DFT results

VY3O6 (101) (Ibca, No. 73)
functional: r²SCAN
remark: may be polar
surface energy γ: 1.24 J/m²